First-principles data

bare anatase TiO2(101), C atom (bonded to 2 O and C) of intact adsorbed EtCOOH, coverage 0.86 per nm²
functional: r2SCAN+rVV10
shortest bond length C-O: 1.24 Å
longest bond length C-O: 1.30 Å
bond length C-C: 1.50 Å
height above the adsorbate-free surface's top heavy atom: 2.0 Å